Simulation summary

When monoclinic ZnCdGe2O4 [Cm] is calculated with HSE06@PBE, the calculated band gap is 2.04 eV.